Simulation summary

| crystal | space group | system | functional | remark | result |
|---|---|---|---|---|---|
| interstitial O near the interface of amorphous HfO2 on amorphous InGa3Zn2O8 | - | 1.0 Å into the amorphous InGa3Zn2O8 from interface 2, bonded to 1 Hf + 1 In + 2 O at charge +2, bonded to 2 Hf + 1 In at charge -2 | hybrid DFT (HSE06) | one site in one model; this method missed its lab check | transition level above valence band of amorphous InGa3Zn2O8 (+1/0) 1.03 eV; transition level below conduction band of amorphous InGa3Zn2O8 (+1/0) 1.83 eV; transition level above valence band of amorphous HfO2 (+1/0) 0.94 eV; transition level below conduction band of amorphous HfO2 (+1/0) 4.62 eV |
| orthorhombic Sb2Se3 | Pnma | Cu on Sb's site, on the 4c site with 5 Se neighbours at a mean 2.84 Å, in the growth that favours it most, with chemical potentials relative to the elements of -0.31 eV for Cu and -0.62 eV for Sb | r2SCAN+rVV10 with HSE06 band edges | a lower state may be missing; not checked against measurements | formation energy with Fermi level at valence band top (charge -4) 4.78 eV |
| hydroxylated bixbyite In2O3(111), with 3.4 bridging OH per nm² | - | reaction O-H* + SnI4 → O-SnI3* + HI (first ligand exchange), 1.78 nm² cell | r2SCAN+rVV10 | - | length of the new Sn-O bond in the product 2.10 Å |
| Mg-containing (21-31) twin boundary (TB) in HCP Ru | - | substituted for Ru, areal solute concentration 3.21 atoms/nm² | r2SCAN + Landauer transport | this method missed its lab check on pure metals' clean boundaries; the solute changed the boundary's structure; may not be converged | specific resistance added to the clean boundary's 0.199 fΩ m²; specific resistance 0.966 fΩ m²; mean electron reflection probability 59.4 %; Landauer conductance per area 0.6149 ×10¹⁵ S/m² |
| hexagonal lanthanum sesquioxide | - | Zn atom occupying a La lattice site, charge +1, spin 1, about Cs symmetry, nucleus: O with 1 Zn at 2.00 Å and 3 La at 2.45 to 2.63 Å, 3.1 Å from the atom with the most spin | hybrid DFT (HSE06) | a lower, rearranged state exists | isotropic ¹⁷O hyperfine coupling a -4.37 MHz; axial ¹⁷O hyperfine coupling b (A∥ = a + 2b) -3.63 MHz; quadrupole coupling eQVzz/h of ¹⁷O -2.72 MHz; field-gradient asymmetry η 0.58; net spin on the atom (in its Voronoi cell) 0.068 electrons; net s spin on the atom (in its PAW sphere) 0.002 electrons |
| α-AlF3(01-12) at its fivefold site | - | ligand transfer F* + AlCl(CH3)2 → Cl* + AlF(CH3)2, which hands Cl to a top Al atom (originally bonded to 5 F; already with 2 Cl in place of as many F), 1.92 nm² cell | RPBE//r2SCAN+rVV10 | not checked against measurements; other bonds change too | reaction energy (from the separated reactants to the adsorbed products, before desorption) 1.05 eV |
| scandium(III) nitride (ScN) | Fm-3m | fully relaxed (111)[11-2] shear deformation | DFT (r2SCAN) | past the first instability in r2SCAN | shortest Sc-N distance (among the unstrained crystal's neighbours, at the highest stress) 1.99 Å; longest Sc-N distance (among the unstrained crystal's neighbours, at the highest stress) 2.65 Å |
| exchange reaction AlH(CH3)2(g) + SiCl(CH3)3(g) → AlH(CH3)Cl(g) + Si(CH3)4(g) | - | - | transition-state theory with Eckart tunneling on ωB97M-V//ωB97X-D3(BJ) | not checked against measurements | log10 of the reaction probability per collision (100 °C, high-pressure limit) -18.2; log10 of the reaction probability per collision (200 °C, high-pressure limit) -15.7; log10 of the reaction probability per collision (300 °C, high-pressure limit) -14.0; log10 of the reaction probability per collision (400 °C, high-pressure limit) -12.8 |
| amorphous gallium zinc oxide with an atomic Ga:Zn ratio of 2:1 | - | O atom (neighbours Ga at 1.83 Å (which has 4 O), Ga at 1.86 Å (3 O), Zn at 2.09 Å (5 O); 3.73 Å from the defect) at an O vacancy holding one H (charge 0; as H on metal; the missing O was bonded to 2 Ga and 1 Zn; nearest metals Ga at 1.8 Å, Ga at 2.0 Å, Zn at 2.4 Å, Ga at 3.6 Å and Ga at 3.6 Å) | DFT (r2SCAN) | a learned potential made the glass; it may ionize in a larger cell; this form is never the stable one in HSE06 | net s spin on the atom (in its PAW sphere) 0.009 electrons; net p spin on the atom (in its PAW sphere) 0.055 electrons |
| adsorbate-free MgO(100) | - | ordered monolayer of the carboxylic acid C7H6O2 (R-COOH → RCOO* + H*, R = phenyl, H* on a surface anion), molecules packed at 3.25 per nm², 2 to a cell | rev-vdW-DF2 | this kind of calculation missed its lab check | monolayer thickness (from the uncoated surface's top atom to the molecules', not counting H) 5.8 Å |
| Gd-doped polar orthorhombic Hf0.75Zr0.25O2 (Pca2₁) with Gd on 6.25% of cation sites and charge-compensating vacancies on 1.56% of O sites | - | cell and ions relaxed to zero stress, single Hf23Zr7Gd2O63 SQS cell | r2SCAN+rVV10 | not checked against measurements | Hill bulk modulus 214 GPa; Hill shear modulus 107 GPa |
| bond-breaking step C2H5* → CH3* + CH2* on the Al/Cu-terminated (101) slab of θ-CuAl2 | - | - | harmonic transition-state theory on r2SCAN+rVV10//rev-vdW-DF2 | the same calculation in rev-vdW-DF2 missed its lab check on barriers | log10 of the forward rate constant in s⁻¹ (200 °C) -7.9; log10 of the forward rate constant in s⁻¹ (300 °C) -4.2; log10 of the forward rate constant in s⁻¹ (400 °C) -1.6; log10 of the backward rate constant in s⁻¹ (300 °C, per site at unit coverages) -2.7 |
| amorphous InGaZnO_x (In/Ga/Zn molar ratio 3/2/1) | - | O atom (bonded to 2 In and 1 Ga; 2.93 Å from the defect) at an O vacancy holding one H (charge -1; as H on metal; the missing O was bonded to 1 In, 1 Ga and 1 Zn; nearest metals In at 1.7 Å, Ga at 1.8 Å, Ga at 2.7 Å, Ga at 3.1 Å and In at 3.7 Å) | DFT (r2SCAN) | such values missed their lab check; a learned potential made the glass; metals trap two of the electrons, and in HSE06 such forms are almost never as stable as charge +1; includes a lasting rearrangement of the glass | quadrupole coupling C_Q of ¹⁷O 4.14 MHz; field-gradient asymmetry η 0.72 |
| OH-terminated α-cristobalite SiO2(101) with 4.9 single Si-OH groups per nm² | - | band of the Hf-O stretch of OH bonded to Hf (mixed with the bend of OH bonded to Hf; the higher in wavenumber of 2 such; one mode per cell) at the reacting site before the step Hf-O-H* + HfCl4 → Hf-O-HfCl3* + HCl (earlier: HfCl4 binds at O-H and loses Cl as HCl, then H2O replaces the grafted group's Cl with OH, releasing HCl (three times)), computational cell 1.6 nm² in area | r2SCAN+rVV10 | such values missed their lab check in r2SCAN+rVV10; less sure, as it couples to atoms that were held | harmonic wavenumber 616 cm-1 |
| Al(iPr-amd)Cl2 adsorbed on the aluminum-terminated NiAl(100) slab | - | iPr-amd: N,N'-diisopropylacetamidinate | detailed balance with unit sticking on rev-vdW-DF2 | this method missed its lab check on binding energies | log10 of the desorption rate constant in s⁻¹ (200 °C) -7.1; log10 of the desorption rate constant in s⁻¹ (300 °C) -2.2; log10 of the desorption rate constant in s⁻¹ (400 °C) 1.2 |
| thermal ALD of Ni2Al3 on Al-terminated Ni2Al3(10-11) from Ni(iPr-dad)2, then AlI3, then H2 | - | doses: 10 Pa for 2 s then 100 Pa for 10 s then 100 Pa for 10 s, with 5 s purges, iPr-dad: 1,4-diisopropyl-1,4-diazabutadiene | a mean-field microkinetic model on r2SCAN+rVV10//rev-vdW-DF2 (worse than guessing on published processes) | this model missed its lab check; the precursor already loosens a ligand as it lands; the model has no sink for the precursor's carbon, so any that stays limits growth; no growth of Ni2Al3, with solid AlN favoured; that may be false, as this functional puts deposition too far uphill | net Al growth per cycle (100 °C) 0.00 atoms/nm²; net Ni growth per cycle (100 °C) 0.00 atoms/nm²; net Al growth per cycle (200 °C) 0.00 atoms/nm²; net Ni growth per cycle (200 °C) 0.00 atoms/nm²; net Al growth per cycle (300 °C) 0.00 atoms/nm²; net Ni growth per cycle (300 °C) 0.00 atoms/nm² |
| diamond cubic elemental silicon | - | silicon monovacancy (V_Si), net charge +2 e | HSE06 (partly with r2SCAN force constants) + T-matrix | not checked against measurements; the change in the bonds probably reaches beyond the atoms calculated; from a small supercell, whose images affect the defect strongly; a lower structure may have been missed; this charge state may not be the stable one; rough, as an atom is too loosely held to be harmonic | lowest resonant phonon-scattering frequency (sharp or broad, from the scattering phase shifts) 1.9 THz |
| H scission step BH2OC(CH3)(CHC(CH3)(O))* → BHOC(CH3)(CHC(CH3)(O))* + H* on the (100) facet of Ir | - | - | harmonic transition-state theory on r2SCAN+rVV10//rev-vdW-DF2 | the same calculation in rev-vdW-DF2 missed its lab check on barriers; no saddle was found on the path | log10 of the backward rate constant in s⁻¹ (300 °C, per site at unit coverages) 7.6; log10 of the reaction probability per collision from the gas (300 °C) 0.0 |
| Si-H oxidation at an edge SiH-H site of an H-terminated Si₁₀ cluster model of Si(100), by aqueous H2O2/NH3 | - | 3 additional explicit water molecules, 1 M preassociated etchant, stepwise oxidation | LC-ωPBE-D3(BJ)/SMD//B3LYP-D4 | this method missed its lab check; the change with temperature is unreliable | log10 of the Eyring rate per bond in s⁻¹ (80 °C, 1 mol/L of preassociated etchant) -8.2 |
| Si3N4(0001) (beta phase) with surface concentrations of 6.0 × 10¹⁴ Cl/cm² and 6.0 × 10¹⁴ NH/cm² | - | etch step Cl2(g) → Cl (near the surface, with no covalent bond to it) + Cl (on the site's own Si), with the surface's Si-Cl parted, which frees Cl, where Cl isn't free, but shares its unpaired electron with Cl, 2.6 Å away (the first reaction of Cl2 near the Si-N back bond (to *N) of (*N)2(*NH)SiCl), periodic surface cell, 1.50 nm² in area | transition-state theory on rev-vdW-DF2//r2SCAN+rVV10 | r2SCAN+rVV10 missed its lab check on barriers; a spin crossing wasn't calculated; another bond may react more easily; its electronic state is in doubt | log10 of the rate of crossing the barrier in s⁻¹ (from the gas at 1 Torr, per free site, 25 °C) -45.2; log10 of the rate of crossing the barrier in s⁻¹ (from the gas at 1 Torr, per free site, 250 °C) -24.6; log10 of the rate of crossing the barrier in s⁻¹ (from the gas at 1 Torr, per free site, 600 °C) -13.5; log10 of the rate constant of crossing the barrier in s⁻¹ (from the adsorbed state, 25 °C) -38.4; log10 of the rate constant of crossing the barrier in s⁻¹ (from the adsorbed state, 250 °C) -16.8 |
| polar orthorhombic Hf0.5Zr0.5O2 (space group Pca2_1) with 6.25% of the cations replaced by Ga and 6.25% by P | - | stress-free, one Hf14Zr14Ga2P2O64 SQS, monodomain, 1 = long axis, 3 = polarization direction with fluorite as the nonpolar reference | DFT-LDA | not checked against measurements | piezoelectric constant d31 -1.2 pm/V; piezoelectric constant d32 -2.6 pm/V; piezoelectric constant d15 0.0 pm/V; piezoelectric constant d24 10.7 pm/V |
| bare diamond(100), with symmetric dimers (2×1) | - | N atom (bonded to 2 C) of intact adsorbed pyridine, coverage 0.99 per nm² | HSE06 ΔSCF on r2SCAN+rVV10 geometries | less sure, as electrons probably drifted into a level that the hole pulls down | core-level N 1s binding energy (from the vacuum level of the adsorbate-free surface, calibrated to one measured line) 403.86 eV |
| additional gallium atom in the amorphous ZrB2 matrix | - | optimized from starting points in the largest free-volume pockets, avg. over sites | RPBE on r2SCAN geometries | the same calculation in r2SCAN missed its lab check; a learned potential made the glass; single hops understate the barrier to diffusion | barrier of the easiest single hop 1.63 eV; solution energy at the easiest hop's saddle (against bulk Ga) 2.40 eV |
| amorphous indium gallium oxide with an atomic In:Ga ratio of 1:1 | - | O atom (bonded to 3 In and 1 Ga; 2.85 Å from the defect) at an O vacancy holding two H (charge 0; as two H on metals; the missing O was bonded to 3 Ga; nearest metals Ga at 1.6 Å, Ga at 2.1 Å, Ga at 2.4 Å, In at 3.3 Å and Ga at 3.4 Å) | DFT (r2SCAN) | such values missed their lab check; a learned potential made the glass; includes a lasting rearrangement of the glass | quadrupole coupling C_Q of ¹⁷O 2.83 MHz; field-gradient asymmetry η 0.72 |